Within rev-vdW-DF2, bond scission in Ta(CH3)3Cl2* giving Ta(CH3)2Cl2* and CH3* on the Al-terminated (110) facet of Al3Ta bearing 17.2 Al adatoms per nm² (1.4 nm² surface supercell) (remark: DFT didn't follow the whole path) is found to have a TS Ta···C distance (bond cleavage) of 2.34 Å, an abs(ν_imag) at the TS, rigid slab of 338 cm⁻¹, a net Bader charge on the adsorbate in the activated complex of -0.91 e and a ZPE difference between transition state and initial state of -0.06 eV.